Simulation summary

MnIn [P6/mmm], -2% uniaxial strain along [11-20] by optB86b-vdW -> electronic density of states near the Fermi level (within about 0.2 eV) 1.173 states/eV per atom, spin polarization around the Fermi energy -58.15 %, largest single-site spin moment (m_max) 3.061 μB
B2 CoGa [Pm-3m, No. 221], pressure: 9 GPa by DFT-HSE06 -> electronic density of states near the Fermi level (within about 0.2 eV) 0.259 states/eV per atom, avg. Fermi velocity vF 6.242 10⁵ m/s
HfTiMoZn [F-43m, No. 216] by MS1 -> electronic density of states near the Fermi level (within about 0.2 eV) 0.892 states/eV per atom, avg. Fermi velocity vF 3.250 10⁵ m/s
Ti3Ir [Immm] by DFT-PBEsol -> electronic density of states near the Fermi level (within about 0.2 eV) 1.042 states/eV per atom, avg. Fermi velocity vF 2.797 10⁵ m/s, Hill shear modulus 82.38 GPa, VRH Young's modulus 213.5 GPa, ν_VRH 0.296, polycrystalline P-wave velocity 5.558 km s⁻¹
NbTaCo [Imma], on the lattice of NbTaV by DFT-PBEsol -> electronic density of states near the Fermi level (within about 0.2 eV) 1.336 states/eV per atom, spin polarization around the Fermi energy 1.04 %, largest single-site spin moment (m_max) 0.281 μB
WNi2 [Immm, No. 71], under biaxial strain of -2% in the (001) plane by DFT-r2SCAN -> electronic density of states near the Fermi level (within about 0.2 eV) 0.553 states/eV per atom, avg. Fermi velocity vF 4.364 10⁵ m/s, E_strain 15.84 meV/atom, mean biaxial stress (tension positive) -10.67 GPa
Sr2Rh3Sn [R-3m, No. 166] by vdW-DF2 -> electronic density of states near the Fermi level (within about 0.2 eV) 0.630 states/eV per atom
HfNb5Pd2 [Immm], +1% biaxial strain in the (100) plane by DFT-PBEsol -> electronic density of states near the Fermi level (within about 0.2 eV) 1.035 states/eV per atom, E_strain 1.243 meV/atom, mean biaxial stress (tension positive) 1.205 GPa
ZrAu [Pmma] by DFT-PBEsol -> electronic density of states near the Fermi level (within about 0.2 eV) 1.020 states/eV per atom, avg. Fermi velocity vF 3.429 10⁵ m/s, orientationally averaged unscreened plasma frequency 4.994 eV, ⟨ρλ⟩ (orientational average) 9.335 10⁻¹⁶ Ω m²
dititanium carbide (Ti2C) [P-31m, No. 162], cell parameters taken from W2C by rSCAN -> electronic density of states near the Fermi level (within about 0.2 eV) 1.030 states/eV per atom
Ga3AsBi2 [P3m1, No. 156] by r2SCAN+D3(BJ) -> electronic density of states near the Fermi level (within about 0.2 eV) 0.074 states/eV per atom
TaV2SiC4 [P3m1], +2% biaxial strain in the (10-10) plane by DFT-PBEsol -> electronic density of states near the Fermi level (within about 0.2 eV) 0.627 states/eV per atom, E_strain 10.47 meV/atom, mean biaxial stress (tension positive) 7.096 GPa
Sc6Al2O [Fm-3m, No. 225] by DFT-HSE06 -> electronic density of states near the Fermi level (within about 0.2 eV) 0.810 states/eV per atom, Hill shear modulus 51.70 GPa, VRH Young's modulus 128.7 GPa, c11 129.0 GPa, c12 61.39 GPa, c44 68.71 GPa
Ni2CuIn [P4/mmm, No. 123] by OFR2 -> electronic density of states near the Fermi level (within about 0.2 eV) 0.355 states/eV per atom
Sc2RhZn [P4/mmm, No. 123] by HSEsol -> electronic density of states near the Fermi level (within about 0.2 eV) 0.303 states/eV per atom
Ta3Nb [Fm-3m, No. 225] by DFT-HSE06 -> electronic density of states near the Fermi level (within about 0.2 eV) 1.148 states/eV per atom, avg. Fermi velocity vF 6.580 10⁵ m/s
TiNb5 [Cmmm], at 5 GPa by HSE03 -> electronic density of states near the Fermi level (within about 0.2 eV) 1.200 states/eV per atom
HfV2SiC4 [P3m1] by DFT-PBEsol -> electronic density of states near the Fermi level (within about 0.2 eV) 0.446 states/eV per atom, Hill shear modulus 26.68 GPa, VRH Young's modulus 76.50 GPa, c11 288.5 GPa, c12 137.5 GPa, c13 148.5 GPa
Sb4O4TeS [Cmmm, No. 65] by DFT (LDA) -> electronic density of states near the Fermi level (within about 0.2 eV) 0.094 states/eV per atom
Ta3Sn [Cmcm] by DFT-PBEsol -> electronic density of states near the Fermi level (within about 0.2 eV) 0.840 states/eV per atom
Mg2AgAl [P63/mmc] by DFT (LDA) -> electronic density of states near the Fermi level (within about 0.2 eV) 0.274 states/eV per atom
AuRhCu2 [P4/mmm, No. 123] by LAK -> electronic density of states near the Fermi level (within about 0.2 eV) 0.772 states/eV per atom, avg. Fermi velocity vF 3.335 10⁵ m/s
CaRhNiSi2 [I-4m2, No. 119], +1.2% uniaxial deformation along [110] by DFT-r2SCAN -> electronic density of states near the Fermi level (within about 0.2 eV) 0.556 states/eV per atom, E_strain 0.975 meV/atom, σ (uniaxial, tension positive) 1.645 GPa
TiIn [P4/mmm, No. 123] by DFT-PBEsol -> electronic density of states near the Fermi level (within about 0.2 eV) 0.818 states/eV per atom, avg. Fermi velocity vF 3.616 10⁵ m/s